Simulation summary

formula & system & method & remark & segregation energy from the ninth atomic layer to the top atomic layer (negative if favourable) [eV] & segregation energy from the ninth atomic layer to the fourth atomic layer (under a dimer row) (negative if favourable) [eV] \\
\hline
clean Si(001)-2×1 at an in-plane strain of +1.5% & neutral Te atom on Si's site, A = 2.44 nm² per surface cell & HSE06-D3(BJ)//r2SCAN+rVV10 & r2SCAN+rVV10 missed its lab check; includes a rearrangement of the surface; its electronic state is in doubt; may include the trapping of the dopant's carrier & -3.31 & -1.46 \\